First-principles data

[DD-PBE0 on HSE06 geometries] zinc oxide, point defect Mn_Zn, charge +2, spin 3/2, about Cs symmetry, nucleus: Zn with 4 O at 1.93 to 2.15 Å, 3.27 Å from the atom with the most spin (remark: the isotropic part lacks core polarization): ⁶⁷Zn isotropic hyperfine interaction A_iso = 1.60 MHz, axial hyperfine parameter b(⁶⁷Zn) (where A∥ = a + 2b) = 0.19 MHz
[HSE06] IGZO (#10), F_i-Mg_Zn complex, Ga and Zn ordered in rows, charge 0, spin 1/2, about C1 symmetry, nucleus: Zn with 5 O at 1.96 to 2.08 Å, 2.08 Å from the atom with the most spin (remark: a lower, rearranged state exists; the isotropic part lacks core polarization): ⁶⁷Zn isotropic hyperfine interaction A_iso = -24.6 MHz, axial hyperfine parameter b(⁶⁷Zn) (where A∥ = a + 2b) = 1.32 MHz